With HSE06, we obtain for an O vacancy near the interface of amorphous SiO2 on amorphous InGaZnO4 (model 2) (1.8 Å into the amorphous SiO2 from interface 1, total charge 0, reaction: Si-Si + NH3 → Si-NH2 + H-Si) (remark: one path at one site in one model; may include a change elsewhere in the stack; more than one step, with one saddle converged; not checked against measurements) a transition-state energy relative to the isolated neutral site and gas-phase NH3 of 0.66 eV.